Calculated properties

Task: estimate the DFT-PBEsol result for magnesium-site niobium in Mg₂Si (magnesium silicide) in Fm-3m (3.85% Nb-doped) (remark: doubtful: the moment doesn't fit the electron count, so bands are partly filled on this k-mesh).
Answer: total magnetization of the cell 1.525 μB and highest spin magnetic moment among all atomic sites 0.620 μB

Task: estimate the DFT-PBEsol result for a neutral indium-site vacancy (11-fold site) in Co₂In₃ in P-3m1 (cell size N_atoms = 30) (remark: doubtful).
Answer: total magnetization of the cell 5.324 μB

Task: estimate the r²SCAN+rVV10 result for niobium-site titanium in Cs₅Nb₂S₄Cl₉ in Immm (substituted fraction x = 1/4).
Answer: total magnetization of the cell 1 μB and highest spin magnetic moment among all atomic sites 0.428 μB

Task: estimate the DFT (LDA) result for tin-site aluminum in Hf₂SnSSe₅ in P3m1 (substituted fraction x = 1/4) (remark: doubtful: the moment doesn't fit the electron count, so bands are partly filled on this k-mesh).
Answer: total magnetization of the cell 0.636 μB and highest spin magnetic moment among all atomic sites 0.043 μB

Q: What does HSE06+D3(BJ) give for vanadium-site antimony in 1T-vanadium diselenide (substituted fraction x = 1/9)?
A: The total magnetization of the cell is 9.053 μB and the highest spin magnetic moment among all atomic sites is 2.051 μB.

Q: What does hybrid DFT (HSE06) give for Ag substituting for Mn in Na2MnTiS4 in P2/m (1 in 4)?
A: The total magnetization of the cell is 5.538 μB and the highest spin magnetic moment among all atomic sites is 4.462 μB.

Q: What does AM05 give for silver-site chromium in α-silver aluminum oxide (25% Cr-doped)?
A: The total magnetization of the cell is 4.991 μB and the highest spin magnetic moment among all atomic sites is 3.590 μB.

Q: What does rSCAN give for oxygen-site chlorine (site 1 of 6) in ordered W₀.₅Mo₀.₅O₃ in Pm (substituted fraction x = 1/24) (remark: doubtful: the moment doesn't fit the electron count, so bands are partly filled on this k-mesh)?
A: The total magnetization of the cell is 0.774 μB and the highest spin magnetic moment among all atomic sites is 0.226 μB.

Task: estimate the DFT (LDA) result for lithium-site cadmium in ordered K₂.₅Li₀.₅Sb in R-3m (substituted fraction x = 1/4) (remark: doubtful).
Answer: total magnetization of the cell 0.000 μB and highest spin magnetic moment among all atomic sites 0.000 μB

Task: estimate the PBEsol+SOC result for phosphorus-site selenium in wurtzite-derived Mg₂PN₃ (substituted fraction x = 1/6).
Answer: total magnetization of the cell 0.999 μB, highest spin magnetic moment among all atomic sites 0.302 μB and maximum magnitude of the site-projected orbital moment 0.003 μB

Task: estimate the hybrid DFT (HSE06) result for a neutral Hg vacancy (site 1 of 2) in Cd2HgSeTe2 in P3m1 (36-atom cell) (remark: doubtful).
Answer: total magnetization of the cell 0.000 μB

Q: What does DFT (r2SCAN) give for a neutral Cd vacancy (site 2 of 4) in Cd7ZnS8 in Imm2 (32-atom cell) (remark: doubtful: the moment doesn't fit the electron count, so bands are partly filled on this k-mesh)?
A: The total magnetization of the cell is 1.54 μB and the highest spin magnetic moment among all atomic sites is 0.164 μB.

Q: What does DFT (r2SCAN) give for vanadium-site indium in BaVF₆ in R-3m (25% In-doped)?
A: The total magnetization of the cell is 2 μB and the highest spin magnetic moment among all atomic sites is 0.597 μB.

Q: What does BEEF-vdW give for a neutral gallium-site vacancy (site 2 of 3) in Sc₄InGa₃N₈ in P3m1 (cell size N_atoms = 48)?
A: The total magnetization of the cell is 3 μB and the highest spin magnetic moment among all atomic sites is 0.444 μB.

Q: What does DFT (r2SCAN) give for Ga substituting for Zn (site 1 of 2) in Zn2In2S5 in R3m (1 in 8) (remark: doubtful: the moment doesn't fit the electron count, so bands are partly filled on this k-mesh)?
A: The total magnetization of the cell is 0.555 μB and the highest spin magnetic moment among all atomic sites is 0.092 μB.

Q: What does DFT (r2SCAN) give for silicon-site magnesium (site 2 of 2) in coesite (silicon dioxide) (substituted fraction x = 1/8)?
A: The total magnetization of the cell is 2 μB and the highest spin magnetic moment among all atomic sites is 0.477 μB.